We ran optB88-vdW//rev-vdW-DF2 on the reaction Ru(C2H4)Cp(CO)2* → RuCp(CO)2* + C2H4* on Ru(10-15) (remark: this method puts whole depositions too far uphill) and found that its reaction energy for separately adsorbed reactants and products is -0.92 eV.
When the reaction SiHCH₂CHCH₂(a) → SiCH₂CHCH₂(a) + H(a) on IrSi(011), Si termination, b < a < c axis convention is calculated with optB88-vdW//rev-vdW-DF2 (remark: not checked against measurements), the reaction energy for separately adsorbed reactants and products is -0.07 eV.
When the reaction AlMe3 → C3H8Al* + H* (by C-H scission, on the surface's metal atoms; AlMe3 = trimethylaluminium) on clean TiN(100) surface (1.16 nm² surface unit cell) is calculated with optB88-vdW//r²SCAN+rVV10 (remark: not checked against measurements), the reaction energy from the separated reactants to the adsorbed products is -0.69 eV.
We ran RPBE//rev-vdW-DF2 on the reaction CH3CHO* → CH2CHO* + H* on Cu(111) (remark: not checked against measurements) and found that its reaction energy for separately adsorbed reactants and products is 0.72 eV.
When the reaction SiH4 → SiH3* + H* on amorphous HfO2 with 6.7 OH per nm² (1.19 nm² cell) is calculated with optB88-vdW//r²SCAN+rVV10 (remark: not checked against measurements; one patch of a glass that a learned potential made; other bonds change too), the reaction energy from the separated reactants to the adsorbed products is 0.39 eV.
We ran RPBE//rev-vdW-DF2 on *MoF₆ + *SiCl₃ → *MoF₅ + *SiCl₃F on Si-terminated tetragonal-phase MoSi₂(112) (remark: this method puts whole depositions too far uphill) and found that its reaction energy for separately adsorbed reactants and products is 0.28 eV.
We ran RPBE//rev-vdW-DF2 on the reaction CH2C* + O* → CHC* + OH* on Ir(111) (remark: not checked against measurements) and found that its reaction energy for separately adsorbed reactants and products is 0.95 eV.
When the reaction [C2H3O2]* + Ru(tmm)(CO)3 → [C2H3O2]Ru(tmm)(CO)2* + CO (Ru(tmm)(CO)3 = tricarbonyl(trimethylenemethane)ruthenium) at a full inhibitor layer of acetic acid (bound by AcOH + NH2* → C2H3O2* + NH3; 4.3 per nm²), less one molecule per cell, on amorphous Si3N4 with 4.3 NH2 and 4.3 NH per nm² (1.16 nm² cell) is calculated with rev-vdW-DF2//r²SCAN+rVV10 (remark: not checked against measurements; its edge-sharing tetrahedra may be unusually reactive; one patch of a glass that a learned potential made; the slab has a lower form), the reaction energy from the separated reactants to the adsorbed products is 0.73 eV and the reaction energy from the separated reactants to the separated products is 1.00 eV.
We ran optB88-vdW//rev-vdW-DF2 on the surface step WH₂* + H* → WH* + H₂* on the (110) face of tungsten (remark: this method puts whole depositions too far uphill) and found that its reaction energy for separately adsorbed reactants and products is 1.28 eV.
We ran optB88-vdW//rev-vdW-DF2 on the decomposition of Al(CH₃)* to Al* + CH₃* over Mo(321) (remark: this method puts whole depositions too far uphill) and found that its reaction energy for separately adsorbed reactants and products is -0.46 eV.
We ran rev-vdW-DF2//r²SCAN+rVV10 on the reaction O-H* + MoCl5 → O-MoCl4* + HCl at a full inhibitor layer of ethanol (bound by EtOH + OH* → C2H5O* + H2O; 5.6 per nm²), less one molecule per cell, on Cu₂O(100) with a bridging OH density of 5.6 nm⁻², as a model of the native oxide on Cu (1.43 nm² surface unit cell) (remark: not checked against measurements; the separated products may be too high) and found that its reaction energy from the separated reactants to the separated products is -0.62 eV.
When the reaction HCl* → Cl* + H* on Rh(111) precovered with 6.0 I per nm² (1.01 nm² cell) is calculated with r²SCAN+rVV10//rev-vdW-DF2 (remark: not checked against measurements; the slab's lower magnetic state isn't used), the reaction energy for separately adsorbed reactants and products is -0.81 eV.
We ran rev-vdW-DF2//r²SCAN+rVV10 on the ligand transfer F* + AlCl3 → Cl* + AlFCl2, which hands Cl to a top Al atom (originally bonded to 3 O and 3 F) on α-Al₂O₃(0001) slab with a fluorinated surface holding 15.3 F per nm² (surface unit cell of 1.37 nm²) (remark: not checked against measurements; a surface atom is also pulled from its site; the product has a lower form) and found that its reaction energy from the separated reactants to the separated products is 2.26 eV and its product desorption energy is 1.49 eV.
When the reaction O-H* + RuCpEt(CO)2 → O-RuEt(CO)2* + CpH (RuCpEt(CO)2 = dicarbonyl(cyclopentadienyl)(ethyl)ruthenium) on hydroxylated monoclinic ZrO₂ (-111) surface with a bridging OH density of 4.5 nm⁻² (1.33 nm² surface unit cell) is calculated with ωB97M-V//r²SCAN+rVV10 (remark: not checked against measurements), the reaction energy from the separated reactants to the adsorbed products is 0.56 eV, the reaction energy from the separated reactants to the separated products is 1.60 eV, the reaction energy from the separated reactants to the separated products, with the surface annealed is 0.88 eV and the desorption energy of the gaseous by-product is 1.05 eV.
When the splitting of surface-bound HF into adsorbed fluorine and hydrogen atoms on Al-terminated Al₃Ti(110) is calculated with optB88-vdW//rev-vdW-DF2 (remark: not checked against measurements), the reaction energy for separately adsorbed reactants and products is -1.47 eV.
When splitting of CH₂NH* into CH₂* + NH* on the mixed nickel/silicon-terminated NiSi(111) surface is calculated with optB88-vdW//rev-vdW-DF2 (remark: not checked against measurements), the reaction energy for separately adsorbed reactants and products is -0.35 eV.
We ran r²SCAN+rVV10 on the reaction P=O + NH3 → P(NH2)-OH of one molecule with one P=O bond in glassy phosphosilicate network of composition Si₃₂P₄O₇₄ with 0.125 P atoms per Si (min. found across such bonds) (remark: this method missed its lab check on reaction energies; the glass is a bond-switching model) and found that its product-state energy with the free molecule plus empty glass as the zero of energy (negative = more stable) is -0.03 eV.
We ran r²SCAN on r²SCAN+rVV10 geometries on the reaction Si-C + NH3 → Si-NH2 + H-C of one molecule with one Si-C bond in amorphous hydrogenated silicon carbonitride (a-SiCN:H) containing 39 at.% hydrogen (Si₃₆N₂₂C₂₈H₅₄ model) (at one 1.89 Å Si–C bond selected for a low-energy product, attacked Si coordinated by 1 H, 1 N and 2 C, leaving C by 1 H and 3 Si at 90°, 110° and 146° to that bond) (remark: the same calculation in r2SCAN+rVV10 missed its lab check on reaction energies; the glass is a bond-switching model) and found that its product-state energy with the free molecule plus empty glass as the zero of energy (negative = more stable) is -1.38 eV.
We ran HSE06-D3(BJ)//r²SCAN+rVV10 on the reaction O-H* + MoCp2H2 → O-MoH(C5H5)2* + H2 (MoCp2H2 = bis(cyclopentadienyl)dihydridomolybdenum) on methylated a-SiO₂ (SiOCH model) with 2.8 Si-CH₃ and 1.4 OH per nm² (1.45 nm² surface unit cell) (remark: not checked against measurements; one patch of a glass that a learned potential made; the slab may have a lower form) and found that its reaction energy from the separated reactants to the adsorbed products is -0.56 eV, its reaction energy from the separated reactants to the separated products is -0.46 eV and its desorption energy of the gaseous by-product is 0.10 eV.
When AlH₃* → AlH₂* + H* on Al/Sc-terminated Al₃Sc(111) is calculated with RPBE//rev-vdW-DF2 (remark: this method puts whole depositions too far uphill), the reaction energy for separately adsorbed reactants and products is -0.39 eV.
When the surface step H₂O* + F* → HF* + OH* on the (0001) face of cobalt is calculated with r²SCAN+rVV10//rev-vdW-DF2 (remark: not checked against measurements), the reaction energy for separately adsorbed reactants and products is 0.37 eV.
We ran RPBE//rev-vdW-DF2 on the cleavage of adsorbed CH₃CH₂CH₂C into adsorbed CH₃CH₂CHC and one H adatom on the Si-terminated (021) face of TiSi₂ in the C49 structure (lattice constants ordered a < c < b) (remark: not checked against measurements) and found that its reaction energy for separately adsorbed reactants and products is 0.41 eV.
We ran r²SCAN+rVV10//rev-vdW-DF2 on the reaction Nb(CH3NCH2)(N(CH3)2)* → Nb(N(CH3)2)* + CH3NCH2* on Si-terminated NbSi2(10-12) (remark: this method puts whole depositions too far uphill) and found that its reaction energy for separately adsorbed reactants and products is 0.20 eV.
When CH₃N* → CH₃* + N* on Si/Ti-terminated Ti₅Si₃(0001) is calculated with RPBE//rev-vdW-DF2 (remark: not checked against measurements; the program warned about an electronic state; its magnetic state may differ from rev-vdW-DF2's), the reaction energy for separately adsorbed reactants and products is -1.12 eV.
We ran r²SCAN+rVV10//rev-vdW-DF2 on the elementary step Mo(NH₂)F₂* → MoF₂* + NH₂* on the Mo/N termination of β-Mo₂N(001) (remark: this method puts whole depositions too far uphill) and found that its reaction energy for separately adsorbed reactants and products is 0.36 eV.
When the reaction SiH3* → SiH2* + H* (decomposition of an adsorbed fragment; the group's H moves to a surface Si atom that is three or more bonds from its site, and its Si atom bonds to a surface Si atom that is two bonds from its site) at the two atoms of one dimer (Si-SiH3 and Si-H) on otherwise clean Si(001)-2×1, strained by −3.0% in its plane (2.22 nm² cell) is calculated with r²SCAN+rVV10 (remark: not checked against measurements; a state with two lone dangling bonds may have a lower, spin-polarized form), the reaction energy (ΔE_rxn) is -0.66 eV.
When the dissociation of CH₃CH₂CH₂* into CH₃CHCH₂* and H* on N-terminated ε-TaN(10-11) is calculated with RPBE//rev-vdW-DF2 (remark: not checked against measurements), the reaction energy for separately adsorbed reactants and products is -0.52 eV.
When C2 dissociation (C2* → 2 C*) on the mixed Co/Si termination of CoSi(100) is calculated with rev-vdW-DF2 (remark: not checked against measurements; the surface itself rearranges), the reaction energy for separately adsorbed reactants and products is 1.18 eV.
When scission of chemisorbed C₂H₂ into adsorbed CHC and adsorbed H on CsCl-type RuSi(110) with Ru/Si termination is calculated with optB88-vdW//rev-vdW-DF2 (remark: not checked against measurements), the reaction energy for separately adsorbed reactants and products is 0.45 eV.
When the reaction Ta(CH₃)₃Cl₂* + SiH₃* → Ta(CH₃)₃Cl* + SiH₃Cl* on the Si-terminated TaSi₂(10-12) surface is calculated with r²SCAN+rVV10//rev-vdW-DF2 (remark: this method puts whole depositions too far uphill), the reaction energy for separately adsorbed reactants and products is 0.38 eV.
When the reaction Al(Me-amd)(C2H5)* → Al(Me-amd)* + C2H5* on Al/Co-terminated CoAl(110) (Me-amd: N,N'-dimethylacetamidinate) is calculated with optB88-vdW//rev-vdW-DF2 (remark: this method puts whole depositions too far uphill), the reaction energy for separately adsorbed reactants and products is -0.04 eV.
We ran rev-vdW-DF2 on the reaction CH3C(O)CHC(CH2)O* + O* → CH2C(O)CHC(CH2)O* + OH* on Pt(111) (remark: not checked against measurements) and found that its reaction energy for separately adsorbed reactants and products is -0.05 eV.